{"formula": "beta-trisilicon tetranitride", "case": "interstitial O (O(i)), charge +1, spin 1/2, about C1 symmetry, nucleus: N with 3 Si at 1.75 Å, 2.72 Å from the atom with the most spin", "xc": "HSE06", "¹⁴N HFC principal value Aii (lowest in magnitude) [MHz]": 3.14, "¹⁴N principal hyperfine coupling constant (middle by magnitude) [MHz]": 3.15, "¹⁴N hyperfine A-tensor eigenvalue with the largest absolute value [MHz]": 14.2, "core-polarization contribution to the ¹⁴N isotropic hyperfine coupling constant [MHz]": -3.49}
{"formula": "wurtzite AlN", "sg": "P63mc", "case": "N on Al's site, charge -1, spin 1/2, about Cs symmetry, nucleus: N with 2 N at 1.45 Å, part of the defect and with the most spin", "xc": "HSE06", "¹⁴N HFC principal value Aii (lowest in magnitude) [MHz]": 16.9, "¹⁴N principal hyperfine coupling constant (middle by magnitude) [MHz]": 17.7, "¹⁴N hyperfine A-tensor eigenvalue with the largest absolute value [MHz]": 130, "core-polarization contribution to the ¹⁴N isotropic hyperfine coupling constant [MHz]": -36.9}
{"formula": "wurtzite GaN", "sg": "P63mc", "case": "interstitial Fe, charge +2, spin 2, about Cs symmetry, nucleus: N with 4 Ga at 1.97 to 2.00 Å, 2.45 Å from the atom with the most spin, mean of 2 alike", "xc": "HSE06", "¹⁴N HFC principal value Aii (lowest in magnitude) [MHz]": 3.23, "¹⁴N principal hyperfine coupling constant (middle by magnitude) [MHz]": 3.48, "¹⁴N hyperfine A-tensor eigenvalue with the largest absolute value [MHz]": 5.83, "core-polarization contribution to the ¹⁴N isotropic hyperfine coupling constant [MHz]": -0.56}
{"formula": "sinoite (disilicon dinitride oxide)", "case": "oxygen–silicon divacancy (Va(O)–Va(Si)), charge -3, spin 1/2, about C1 symmetry, nucleus: N with 2 Si at 1.61 to 1.62 Å, 3.77 Å from the atom with the most spin", "xc": "HSE06", "¹⁴N HFC principal value Aii (lowest in magnitude) [MHz]": 3.44, "¹⁴N principal hyperfine coupling constant (middle by magnitude) [MHz]": 3.46, "¹⁴N hyperfine A-tensor eigenvalue with the largest absolute value [MHz]": 4.86, "core-polarization contribution to the ¹⁴N isotropic hyperfine coupling constant [MHz]": -0.29}